Formula	Space group	measured	Theory	Result
Ru2NbHf	P4/mmm	-	r2SCAN meta-GGA	mean imaginary dielectric constant ε₂ due to interband transitions at wavelengths of 800 to 2500 nm 30
Au5Ca6P	Immm	-	r2SCAN meta-GGA	real part of the dielectric function at 633 nm -4.6; Im(ε) at 633 nm 11
PbLi2GeO4	Pmn2_1	-	r2SCAN meta-GGA	number of electrons in occupied 6s states per Pb atom 1.7; band center ε_6s − E_VBM of occupied Pb states -5.65 eV; number of electrons in occupied 6p states per Pb atom 1.0; band center ε_6p − E_VBM of occupied Pb states -3.00 eV; number of electrons in occupied 4s states per Ge atom 0.5; band center ε_4s − E_VBM of occupied Ge states -7.05 eV
C12H16CuN4O4	P2_1/c	-	r²SCAN+rVV10	B/G ratio 2.67; longitudinal wave speed cL 4.16 km/s; shear sound velocity 2.08 km/s; Debye sound velocity vD 2.33 km/s; T_Debye 332 K; lower limit of lattice thermal conductivity 1.1 W/m-K
GaAu8Mg2	Immm	-	r2SCAN meta-GGA	shortest Au–Ga distance 2.51 angstrom; shortest Mg–Au distance 2.79 angstrom; NN Au–Au separation 2.82 angstrom
Sc5Pd4Au	P4/mmm	-	r2SCAN meta-GGA	interband ε2 at 0.5 eV 19; interband ε2 at 0.75 eV 11; interband ε2 at 1 eV 16; interband ε2 at 1.25 eV 8.3; interband ε2 at 1.5 eV 6.2; interband ε2 at 2 eV 4.4
GaCr2Mo	P4_2/mmc	-	r2SCAN meta-GGA	resistivity × MFP, worst axis 23.9 ×10⁻¹⁶ Ω m²
Be12Mn	I4/mmm	-	r2SCAN meta-GGA	NN Be–Be separation 2.06 angstrom; shortest Mn–Be distance 2.51 angstrom
Cu2AgSbTe4	I-42m	-	r²SCAN+rVV10	volume-normalized absorption cross section of a small nanosphere in water (400–700 nm) 14 μm²/μm³; volume-normalized absorption cross section of a small nanosphere in water (700–1350 nm) 6.4 μm²/μm³
γ-AlLiO2	-	formation enthalpy -1188.7 kJ/mol (γ, 298.15 K, solution calorimetry)	r2SCAN meta-GGA	E_form -2.96 eV/atom
MoInNa2F8	Cmmm	-	r²SCAN+U	average electron effective mass 0.77 mₑ
Yb7Ni4InGe12	P4/m	-	r2SCAN meta-GGA	interband ε2 at 3 eV 17; interband ε2 at 5 eV 9.1